DFT results

Zr3PtCu2Al3 (space group P-62m, no. 189) / EAM (force field) (remark: doubtful: it relaxed to a cell whose proportions differ from the given one's by over 8%) / compression modulus: 112 GPa
orthorhombic perovskite BiInO3 (space group Pna2_1, no. 33), (1 0 0) face, 11.9 Å thick / r²SCAN / surface energy γ: 0.92 J m⁻²
Ti2InN (space group P63/mmc), Na substituting for In, 1 in 8 / HSE / density of electronic states g(E) within roughly 0.4 eV on either side of the Fermi level: 0.403 states/eV per atom
HfIrCu4 (space group F-43m, no. 216), Au-on-Ir substitution (Au(Ir)), 1 of 4 replaced / HSE / substitution energy: -0.33 eV
HfTi3O8 (space group Cm), Nb substituting for Ti (site 2 of 3), 1 in 9 / r²SCAN / lattice parameter along the a axis: 10.57 Å / b: 3.862 Å / c lattice constant: 7.692 Å / average distance from the impurity site to the 6 nearest atoms: 1.994 Å / volume change per atom: 1.081 %
ZnB2CrO6 (space group R-3), neutral B-on-Zn antisite defect, 40-atom supercell, elemental reference states / HSE (remark: doubtful: it includes the strain energy of another functional's geometry) / energy of formation: -0.56 eV
ordered Mg0.125Zn0.875O (space group C2/m, no. 12), Ni-on-Zn substitution (Ni(Zn)) (site 1 of 4), 1 of 21 replaced / r²SCAN / substitution energy: 0.79 eV
Cu4As (space group I4/m, no. 87) / GGA-PBEsol / density of electronic states g(E) within roughly 0.2 eV on either side of the Fermi level: 0.299 states/eV per atom
WCr2, slab model of the (10-10) surface, ~8 Å thick, outermost Cr replaced by Mo / HISS / density of electronic states g(E) within roughly 0.2 eV on either side of the Fermi level: 0.560 states/eV per atom
Y2BiTe (space group R-3m, no. 166) / MACE-MPA-0 (machine-learned potential) / compression modulus: 54 GPa
Bi2InS4I (space group C2/m, no. 12), (0 1 0) face, 9.8 Å thick / DFT-LDA / E_vac − E_CBM: 4.30 eV
ordered CdS0.8Se0.2 (space group R-3m, no. 166), (11-20) face, 3.8 Å thick / HSE (remark: doubtful: it includes the strain energy of another functional's geometry) / surface energy γ: 0.40 J m⁻²